triclinic Nd₃CBr₅ in P1̄
functional: r2SCAN+rVV10
cell volume per atom: 30 Å³/atom

monoclinic Ga₆ZnAg₂ in C2/m
functional: r2SCAN
cell volume per atom: 18 Å³/atom

orthorhombic C₁₃H₉CoNO₅ in Imma
functional: r2SCAN+rVV10
cell volume per atom: 11 Å³/atom

orthorhombic CoFeB in Pmma
functional: r2SCAN
cell volume per atom: 9 Å³/atom

orthorhombic In₂IrNd in Cmcm
functional: r2SCAN
cell volume per atom: 23 Å³/atom

orthorhombic In₃NaCl₄ in Pmn2₁
functional: r2SCAN+rVV10
cell volume per atom: 31 Å³/atom

Ho2Fe2O7 in Fd-3m
functional: r2SCAN+U
cell volume per atom: 11 Å³/atom

BaSrNi2As4 in Amm2
functional: r2SCAN
cell volume per atom: 21 Å³/atom